Compound	Space group	System	Theory	Distance between the Rh-Rh neighbours that the load stretches most (at 10% compressive strain) [Å]
rhodium metal	#225	compressed along the [100] axis, cell otherwise free to relax	r²SCAN	2.799